Calculated properties

When Be2Si2P3As (Pm, #6) (P1-type order, 50% pairs of dissimilar atoms) is calculated with HSE, the E_f is -0.33 eV/atom. When NbRh2 (I4/mmm, #139) is calculated with AM05, the E_f is -0.25 eV/atom. We ran MS1 on Li3GaH6 (C2/m) (remark: doubtful: it includes the strain energy of another functional's geometry) and found that its E_f is -0.20 eV/atom. When CdZnSeTe (P4/nmm, #129) is calculated with r²SCAN, the E_f is -0.42 eV/atom. When ZnGa2Se4 (R3m, #160) is calculated with rev-vdW-DF2, the E_f is -0.50 eV/atom. We ran GGA-PBEsol on Ag3CuSe2 (R32) and found that its E_f is -0.02 eV/atom. We ran HSE on In3GaP2Sb2 (Pm, #6) (remark: doubtful: it includes the strain energy of another functional's geometry) and found that its E_f is -0.18 eV/atom. We ran PET-MAD-S 1.6 (machine-learned potential) on LaRhTl4Si2 (P4/mmm) (remark: doubtful: it relaxed to a cell whose proportions differ from the given one's by over 8%) and found that its E_f is -0.12 eV/atom. We ran r²SCAN on Mn2SeTe (P3m1) (remark: not the ground state; doubtful: two programs disagree under PBEsol) and found that its E_f is -0.70 eV/atom. When Ta2Ir5Co (Amm2, #38) is calculated with PET-OMat-S (machine-learned potential), the E_f is -0.60 eV/atom. When Au3Al (I4/mcm, #140) is calculated with LDA (remark: doubtful: it includes the strain energy of another functional's geometry), the E_f is -0.26 eV/atom. When TiVSn2S8 (P2/m, #10) is calculated with MS-PBEl (remark: doubtful: it includes the strain energy of another functional's geometry), the E_f is -0.62 eV/atom. When ZrMg2Ga (I4/mmm, #139) is calculated with HSE, the E_f is -0.13 eV/atom. When Y3ScO6 (R3, #146) is calculated with GGA-PBEsol, the E_f is -3.60 eV/atom. We ran r²SCAN on Ag2ZnGeSe4 (I-42m) and found that its E_f is -0.37 eV/atom. When Ti2GeAs3 (P-4m2, #115) is calculated with r2SCAN+rVV10, the E_f is -0.67 eV/atom. When CrRh6Sn (P4/mmm, #123) is calculated with rVV10, the E_f is -0.18 eV/atom. We ran PET-MAD-S 1.6 (machine-learned potential) on InAl2 (P-3m1, #164) and found that its E_f is 0.15 eV/atom. When Mg5VO6 (C2/m, #12) is calculated with LAK (remark: doubtful: it includes the strain energy of another functional's geometry), the E_f is -2.90 eV/atom. When TiCoCu (I4mm, #107) is calculated with MACE-MPA-0 (machine-learned potential), the E_f is -0.24 eV/atom. We ran GGA-PBEsol on Y3Pt2Ni3 (P-62m, #189) and found that its E_f is -0.71 eV/atom. When Pb2H2Cl4 (P21/c, #14) is calculated with rVV10, the E_f is -0.66 eV/atom. We ran vdW-DF2 on Sr2ZnGeN (P21/m, #11) and found that its E_f is -0.68 eV/atom. When SrCaSc4O8 (Amm2, #38) is calculated with r²SCAN, the E_f is -3.68 eV/atom.